DFT results

Calculations on Sr2Ta2O7 (space group Fd-3m) with PBE0 yield a high-frequency dielectric constant of 4.19, a minimum optical phonon frequency at q = 0 of 50 1/cm and a highest phonon frequency at Γ with the non-analytical term correction of 878 1/cm.

Calculations on RbAu2PO4 (space group I-42d) with r2SCAN yield a high-frequency dielectric constant of 2.21, a minimum optical phonon frequency at q = 0 of 6 1/cm and a highest phonon frequency at Γ with the non-analytical term correction of 1067 1/cm.

Calculations on Sr(N3)F (space group No. 187) with PBE0 yield a high-frequency dielectric constant of 2.41, a minimum optical phonon frequency at q = 0 of 91 1/cm and a highest phonon frequency at Γ with the non-analytical term correction of 2303 1/cm.

With r2SCANh, we obtain for AgHg3Ti3NbO12 (space group No. 146) a high-frequency dielectric constant of 6.42, a minimum optical phonon frequency at q = 0 of 32 1/cm and a highest phonon frequency at Γ with the non-analytical term correction of 811 1/cm.

Calculations on Ti2PoO6 (space group No. 15) with r2SCANh yield a high-frequency dielectric constant of 5.96, a minimum optical phonon frequency at q = 0 of 32 1/cm and a highest phonon frequency at Γ with the non-analytical term correction of 853 1/cm.

With r2SCANh, we obtain for HP-Bi2O3 (space group P31c) a high-frequency dielectric constant of 5.97, a minimum optical phonon frequency at q = 0 of -24 1/cm and a highest phonon frequency at Γ with the non-analytical term correction of 630 1/cm.

Calculations on ordered Gd2W2.25Mo0.75O12 (space group No. 146) with HSE06 yield a high-frequency dielectric constant of 2.50, a minimum optical phonon frequency at q = 0 of 34 1/cm, a highest phonon frequency at Γ with the non-analytical term correction of 1030 1/cm and a width of the negative-permittivity region between 770 and 1250 cm⁻¹ of 128 1/cm.

Calculations on bismuth indate (space group No. 33) with r2SCANh yield a high-frequency dielectric constant of 5.11, a minimum optical phonon frequency at q = 0 of 57 1/cm and a highest phonon frequency at Γ with the non-analytical term correction of 612 1/cm.

Calculations on PrRuO4 (space group No. 14) with PBEsol+U, on the structure from r2SCAN+U yield a high-frequency dielectric constant of 9.39.

Calculations on BaAcScZrO6 (space group No. 1) with r2SCAN yield a high-frequency dielectric constant of 4.50, a minimum optical phonon frequency at q = 0 of 80 1/cm, a highest phonon frequency at Γ with the non-analytical term correction of 740 1/cm and an average polar-mode frequency ⟨ω⟩ of 144 1/cm.

Calculations on SrAcGaTiO6 (space group P21/m) with PBE0 yield a high-frequency dielectric constant of 4.44, a minimum optical phonon frequency at q = 0 of 4 1/cm and a highest phonon frequency at Γ with the non-analytical term correction of 806 1/cm.

With r2SCAN, we obtain for pseudobrookite-type magnesium dititanate a high-frequency dielectric constant of 4.70, a minimum optical phonon frequency at q = 0 of 120 1/cm, a highest phonon frequency at Γ with the non-analytical term correction of 907 1/cm, a lowest IR-active phonon frequency of 124 1/cm and a birefringence in the static limit of 0.81.

Calculations on NaNbO3 (space group Pmc21) with r2SCAN yield a high-frequency dielectric constant of 4.91, a minimum optical phonon frequency at q = 0 of 62 1/cm, a highest phonon frequency at Γ with the non-analytical term correction of 917 1/cm and an average polar-mode frequency ⟨ω⟩ of 76 1/cm.

Calculations on La2BeO4 (space group No. 62) with r2SCAN yield a high-frequency dielectric constant of 3.86, a minimum optical phonon frequency at q = 0 of 40 1/cm, a highest phonon frequency at Γ with the non-analytical term correction of 853 1/cm and an average polar-mode frequency ⟨ω⟩ of 169 1/cm.

With r2SCANh, we obtain for LiNbMoO6 (space group Pbcn) a high-frequency dielectric constant of 4.56, a minimum optical phonon frequency at q = 0 of -69 1/cm and a highest phonon frequency at Γ with the non-analytical term correction of 996 1/cm.

With r2SCAN, we obtain for Y3SbTe6 (space group C2/m) a high-frequency dielectric constant of 10.87.